DFT results

Calculations on bis(tert-butylimido)bis(dimethylamido)molybdenum adsorbed on bare Co(0001) (1.47 nm² cell) with transition-state theory on optB88-vdW//r2SCAN+rVV10 (remark: not checked against measurements) yield a Arrhenius activation energy of molecular desorption (250 °C) of 2.29 eV, a log10 of the rate constant of molecular desorption in s⁻¹ (150 °C) of -4.2, a log10 of the rate constant of molecular desorption in s⁻¹ (250 °C) of 1.1, a log10 of the rate constant of molecular desorption in s⁻¹ (350 °C) of 4.6 and a log10 of the rate constant of molecular desorption in s⁻¹ (450 °C) of 7.1.
Calculations on bis(ethylcyclopentadienyl)ruthenium adsorbed on a full inhibitor layer of (dimethylamino)trimethylsilane (bound by SiMe3(NMe2) → SiC3H9* + C2H6N*; 1.1 per nm²) on O-precovered Ru(0001) (θ = 0.25 ML, hcp hollows, 2×2 structure) (1.76 nm² periodic slab model) with transition-state theory on r2SCAN+rVV10 (remark: not checked against measurements; with estimated vibrations) yield a Arrhenius activation energy of molecular desorption (250 °C) of 0.89 eV, a log10 of the prefactor of molecular desorption in s⁻¹ (250 °C) of 18.2, a log10 of the rate constant of molecular desorption in s⁻¹ (150 °C) of 7.7, a log10 of the rate constant of molecular desorption in s⁻¹ (250 °C) of 9.7 and a log10 of the rate constant of molecular desorption in s⁻¹ (350 °C) of 11.1.
With transition-state theory on r2SCAN+rVV10, we obtain for bis(ethylcyclopentadienyl)ruthenium adsorbed on pristine amorphous HfO2 (1.19 nm² periodic slab model) (remark: crowded by its periodic images; one patch of a glass that a learned potential made) a Arrhenius activation energy of molecular desorption (250 °C) of 1.40 eV, a log10 of the prefactor of molecular desorption in s⁻¹ (250 °C) of 17.6, a log10 of the rate constant of molecular desorption in s⁻¹ (150 °C) of 0.8, a log10 of the rate constant of molecular desorption in s⁻¹ (250 °C) of 4.0, a log10 of the rate constant of molecular desorption in s⁻¹ (350 °C) of 6.2 and a log10 of the rate constant of molecular desorption in s⁻¹ (450 °C) of 7.7.
With transition-state theory on r2SCAN+rVV10, we obtain for trimethylgallium adsorbed on a full inhibitor layer of aniline (bound by aniline → C6H6N* + ½ H2; 4.5 per nm²), less one molecule per cell, on clean (100)-oriented TiN surface (1.78 nm² periodic slab model) (remark: not checked against measurements; with estimated vibrations) a Arrhenius activation energy of molecular desorption (250 °C) of 0.70 eV, a log10 of the prefactor of molecular desorption in s⁻¹ (250 °C) of 16.1, a log10 of the rate constant of molecular desorption in s⁻¹ (150 °C) of 7.7, a log10 of the rate constant of molecular desorption in s⁻¹ (250 °C) of 9.3 and a log10 of the rate constant of molecular desorption in s⁻¹ (350 °C) of 10.4.
With transition-state theory on r2SCAN+rVV10, we obtain for tetrakis(dimethylamido)hafnium adsorbed on a full inhibitor layer of butylphosphonic acid (bound by BuPO3H2 + OH* → PC4H10O3* + H2O; 3.4 per nm²), less one molecule per cell, on a-MoO3 with 4.1 OH/nm² (Mo native oxide model) (1.46 nm² periodic slab model) (remark: not checked against measurements; may be too low, as electrons probably enter the slab's coarsely sampled conduction band; one patch of a glass that a learned potential made; the reference layer relaxed to a lower form; with estimated vibrations) a Arrhenius activation energy of molecular desorption (250 °C) of 1.82 eV, a log10 of the prefactor of molecular desorption in s⁻¹ (250 °C) of 20.4, a log10 of the rate constant of molecular desorption in s⁻¹ (150 °C) of -1.3, a log10 of the rate constant of molecular desorption in s⁻¹ (250 °C) of 2.9 and a log10 of the rate constant of molecular desorption in s⁻¹ (350 °C) of 5.7.
With transition-state theory on r2SCAN+rVV10, we obtain for MoCl5 adsorbed on a full inhibitor layer of butanethiol (bound by BuSH → C4H9S* + ½ H2; 5.3 per nm²) on O-precovered W(110) (θ = 0.5 ML, threefold hollows, 2×1 structure) (1.70 nm² periodic slab model) (remark: not checked against measurements; each molecule is taken to wait as the bound ion; the adsorbed precursor is ionized, so this holds only at about one per cell; with estimated vibrations) a Arrhenius activation energy of molecular desorption (400 °C) of 1.35 eV, a log10 of the prefactor of molecular desorption in s⁻¹ (400 °C) of 16.8, a log10 of the rate constant of molecular desorption in s⁻¹ (250 °C) of 3.8, a log10 of the rate constant of molecular desorption in s⁻¹ (400 °C) of 6.8 and a log10 of the rate constant of molecular desorption in s⁻¹ (550 °C) of 8.6.
With transition-state theory on rev-vdW-DF2//r2SCAN+rVV10, we obtain for MoOCl4 adsorbed on Si(100)-(2×1), with one H on each dimer atom (1.18 nm² cell) (remark: not checked against measurements; an electron probably moves on adsorption) a Arrhenius activation energy of molecular desorption (250 °C) of 0.63 eV, a log10 of the rate constant of molecular desorption in s⁻¹ (150 °C) of 9.1, a log10 of the rate constant of molecular desorption in s⁻¹ (250 °C) of 10.5, a log10 of the rate constant of molecular desorption in s⁻¹ (350 °C) of 11.5 and a log10 of the rate constant of molecular desorption in s⁻¹ (450 °C) of 12.2.
Calculations on tetrakis(dimethylamido)hafnium adsorbed on a full inhibitor layer of aniline (bound by aniline → C6H6N* + ½ H2; 3.7 per nm²), less one molecule per cell, on clean Cu(110) (1.08 nm² periodic slab model) with transition-state theory on r2SCAN+rVV10 (remark: not checked against measurements; with estimated vibrations) yield a Arrhenius activation energy of molecular desorption (250 °C) of 1.57 eV, a log10 of the prefactor of molecular desorption in s⁻¹ (250 °C) of 22.3, a log10 of the rate constant of molecular desorption in s⁻¹ (150 °C) of 3.6, a log10 of the rate constant of molecular desorption in s⁻¹ (250 °C) of 7.2 and a log10 of the rate constant of molecular desorption in s⁻¹ (350 °C) of 9.6.
With transition-state theory on optB88-vdW//r2SCAN+rVV10, we obtain for HfCl4 adsorbed on a full inhibitor layer of (dimethylamino)dimethyl(octyl)silane (bound by SiMe2(nOct)(NMe2) + H* → SiC10H23* + C2H7N; 2.8 per nm²) on amorphous SiO2 with 4.1×10¹⁴ OH/cm² (1.45 nm² periodic slab model) (remark: not checked against measurements; one patch of a glass that a learned potential made; the slab has a lower form; with estimated vibrations) a Arrhenius activation energy of molecular desorption (250 °C) of 0.71 eV, a log10 of the rate constant of molecular desorption in s⁻¹ (150 °C) of 8.0, a log10 of the rate constant of molecular desorption in s⁻¹ (250 °C) of 9.7 and a log10 of the rate constant of molecular desorption in s⁻¹ (350 °C) of 10.7.
Calculations on bis(ethylcyclopentadienyl)ruthenium adsorbed on a full inhibitor layer of butanethiol (bound by BuSH + OH* → C4H9S* + H2O; 3.8 per nm²) on disordered RuO2 adlayer on Ru(0001) with surface OH coverage of 3.8 per nm² (model of native RuOx on Ru) (1.57 nm² periodic slab model) with transition-state theory on r2SCAN+rVV10 (remark: not checked against measurements; one patch of a glass that a learned potential made; with estimated vibrations) yield a Arrhenius activation energy of molecular desorption (250 °C) of 0.62 eV, a log10 of the prefactor of molecular desorption in s⁻¹ (250 °C) of 18.2, a log10 of the rate constant of molecular desorption in s⁻¹ (150 °C) of 10.9 and a log10 of the rate constant of molecular desorption in s⁻¹ (250 °C) of 12.3.
With transition-state theory on HSE06-D3(BJ)//r2SCAN+rVV10, we obtain for HfCl4 adsorbed on a full inhibitor layer of aniline (bound by aniline + OH* → C6H6N* + H2O; 3.3 per nm²) on hexagonal La2O3(0001) surface with a hydroxyl density of 10.0 OH/nm² (1.20 nm² periodic slab model) (remark: not checked against measurements; the slab has a lower form; the surface has many forms, and lower ones may exist; with estimated vibrations) a Arrhenius activation energy of molecular desorption (250 °C) of 0.80 eV, a log10 of the rate constant of molecular desorption in s⁻¹ (150 °C) of 9.6, a log10 of the rate constant of molecular desorption in s⁻¹ (250 °C) of 11.5 and a log10 of the rate constant of molecular desorption in s⁻¹ (350 °C) of 12.7.
With transition-state theory on HSE06-D3(BJ)//r2SCAN+rVV10, we obtain for MoOCl4 adsorbed on amorphous InGaZnO4 with 6.9 OH per nm² (1.16 nm² cell) (remark: not checked against measurements; includes a rearrangement of the surface; one patch of a glass that a learned potential made; the adsorbed molecule has a nearly broken bond; the slab has a lower form) a Arrhenius activation energy of molecular desorption (250 °C) of 2.66 eV, a log10 of the rate constant of molecular desorption in s⁻¹ (150 °C) of -14.0, a log10 of the rate constant of molecular desorption in s⁻¹ (250 °C) of -8.0, a log10 of the rate constant of molecular desorption in s⁻¹ (350 °C) of -3.8 and a log10 of the rate constant of molecular desorption in s⁻¹ (450 °C) of -0.9.
With transition-state theory on rev-vdW-DF2//r2SCAN+rVV10, we obtain for tricarbonyl(trimethylenemethane)ruthenium adsorbed on a full inhibitor layer of (dimethylamino)trimethylsilane (bound by SiMe3(NMe2) + H* → SiC3H9* + C2H7N; 2.3 per nm²), less one molecule per cell, on hydroxylated rutile SnO2(110), with 4.7 terminal OH and 4.7 bridging OH per nm² (1.29 nm² cell) (remark: not checked against measurements; sensitive to the slab's thickness; with estimated vibrations) a Arrhenius activation energy of molecular desorption (250 °C) of 0.48 eV, a log10 of the rate constant of molecular desorption in s⁻¹ (150 °C) of 11.8 and a log10 of the rate constant of molecular desorption in s⁻¹ (250 °C) of 13.0.
Calculations on H2 adsorbed on Cu2O(100) with a bridging-OH density of 5.6 nm⁻² (copper native-oxide model), holding the O-MoOF3* left when MoOF4 reacts with O-H* and releases HF (1.43 nm² periodic slab model) with transition-state theory on optB88-vdW//r2SCAN+rVV10 (remark: not checked against measurements; the precursor's own reaction is doubtful) yield a Arrhenius activation energy of molecular desorption (250 °C) of 0.01 eV, a log10 of the rate constant of molecular desorption in s⁻¹ (150 °C) of 12.5, a log10 of the rate constant of molecular desorption in s⁻¹ (250 °C) of 12.6, a log10 of the rate constant of molecular desorption in s⁻¹ (350 °C) of 12.6 and a log10 of the rate constant of molecular desorption in s⁻¹ (450 °C) of 12.6.
Calculations on MoO2Cl2 adsorbed on a full inhibitor layer of (dimethylamino)trimethylsilane (bound by SiMe3(NMe2) → SiC5H14N* + ½ H2; 2.0 per nm²), less one molecule per cell, on pristine tetragonal W2N(001) adopting the β-Mo2N structure (1.46 nm² periodic slab model) with transition-state theory on r2SCAN+rVV10 (remark: not checked against measurements; a better pose may have been missed; its electronic state is in doubt; the slab has a lower form; with estimated vibrations) yield a Arrhenius activation energy of molecular desorption (400 °C) of 6.00 eV, a log10 of the prefactor of molecular desorption in s⁻¹ (400 °C) of 19.4, a log10 of the rate constant of molecular desorption in s⁻¹ (250 °C) of -38.4, a log10 of the rate constant of molecular desorption in s⁻¹ (400 °C) of -25.5 and a log10 of the rate constant of molecular desorption in s⁻¹ (550 °C) of -17.3.
With transition-state theory on optB88-vdW//r2SCAN+rVV10, we obtain for MoO2Cl2 adsorbed on a full inhibitor layer of butanethiol (bound by BuSH → C4H9S* + ½ H2; 5.7 per nm²) on clean Ir(111) (1.59 nm² periodic slab model) (remark: not checked against measurements; with estimated vibrations) a Arrhenius activation energy of molecular desorption (400 °C) of 0.55 eV, a log10 of the rate constant of molecular desorption in s⁻¹ (250 °C) of 11.1, a log10 of the rate constant of molecular desorption in s⁻¹ (400 °C) of 12.3 and a log10 of the rate constant of molecular desorption in s⁻¹ (550 °C) of 13.0.
Calculations on bis(cyclopentadienyl)ruthenium adsorbed on amorphous Si2N2O (1.7 NH2/nm², 3.4 OH/nm², 3.4 NH/nm²) (1.18 nm² periodic slab model) with transition-state theory on r2SCAN+rVV10 (remark: not checked against measurements; one patch of a glass that a learned potential made; the slab has a lower form) yield a Arrhenius activation energy of molecular desorption (250 °C) of 0.69 eV, a log10 of the prefactor of molecular desorption in s⁻¹ (250 °C) of 16.5, a log10 of the rate constant of molecular desorption in s⁻¹ (150 °C) of 8.2, a log10 of the rate constant of molecular desorption in s⁻¹ (250 °C) of 9.8, a log10 of the rate constant of molecular desorption in s⁻¹ (350 °C) of 10.9 and a log10 of the rate constant of molecular desorption in s⁻¹ (450 °C) of 11.6.
With transition-state theory on rev-vdW-DF2//r2SCAN+rVV10, we obtain for Mo(CO)6 adsorbed on a full inhibitor layer of octylphosphonic acid (bound by OctPO3H2 → OctPO3H2*; 4.5 per nm²), less one molecule per cell, on amorphous Al2O3 with 7.2 OH per nm² (1.11 nm² cell) (remark: not checked against measurements; one patch of a glass that a learned potential made; the reference layer relaxed to a lower form; the slab has a lower form; with estimated vibrations) a Arrhenius activation energy of molecular desorption (250 °C) of 0.40 eV, a log10 of the rate constant of molecular desorption in s⁻¹ (150 °C) of 11.7 and a log10 of the rate constant of molecular desorption in s⁻¹ (250 °C) of 12.6.
With transition-state theory on optB88-vdW//r2SCAN+rVV10, we obtain for AlCl3 adsorbed on a full inhibitor layer of butanethiol (bound by BuSH → C4H9S* + ½ H2; 5.9 per nm²) on clean Mo(110) (1.54 nm² periodic slab model) (remark: not checked against measurements; with estimated vibrations) a Arrhenius activation energy of molecular desorption (250 °C) of 0.44 eV, a log10 of the rate constant of molecular desorption in s⁻¹ (150 °C) of 10.8, a log10 of the rate constant of molecular desorption in s⁻¹ (250 °C) of 11.8 and a log10 of the rate constant of molecular desorption in s⁻¹ (350 °C) of 12.5.
With transition-state theory on optB88-vdW//r2SCAN+rVV10, we obtain for H2 adsorbed on amorphous WO3 with 4.1 OH per nm² (a model of tungsten's native oxide), carrying the product of O-H* + Mo(NtBu)2(NMe2)2 → O-Mo(NtBu)2(NMe2)* + HNMe2 (1.46 nm² periodic slab model) (remark: not checked against measurements; one patch of a glass that a learned potential made; the precursor's own reaction is doubtful) a Arrhenius activation energy of molecular desorption (250 °C) of 0.04 eV, a log10 of the rate constant of molecular desorption in s⁻¹ (150 °C) of 12.6, a log10 of the rate constant of molecular desorption in s⁻¹ (250 °C) of 12.7, a log10 of the rate constant of molecular desorption in s⁻¹ (350 °C) of 12.8 and a log10 of the rate constant of molecular desorption in s⁻¹ (450 °C) of 12.8.
Calculations on HfCl4 adsorbed on a full inhibitor layer of pyridine (bound by pyridine → C5H4N* + H*; 3.8 per nm²), less one molecule per cell, on bare C54-TiSi2(001) (1.57 nm² cell) with transition-state theory on rev-vdW-DF2//r2SCAN+rVV10 (remark: not checked against measurements; the slab has a lower form; with estimated vibrations) yield a Arrhenius activation energy of molecular desorption (250 °C) of 1.75 eV, a log10 of the rate constant of molecular desorption in s⁻¹ (150 °C) of -3.2, a log10 of the rate constant of molecular desorption in s⁻¹ (250 °C) of 0.8 and a log10 of the rate constant of molecular desorption in s⁻¹ (350 °C) of 3.5.